According to rev-vdW-DF2, SiH₂Br₂ adsorbed on the Mo(110) surface (remark: some starts fell apart, so it may be short-lived) has a shortest Br-Mo distance (adsorbate Br, surface Mo) of 2.94 Å, a shortest Si-Mo distance (adsorbate Si, surface Mo) of 2.46 Å, a shortest H-Mo distance (adsorbate H, surface Mo) of 1.84 Å, a bromine–silicon bond length in the adsorbate of 2.35 Å and a silicon–hydrogen bond length in the adsorbate of 1.72 Å.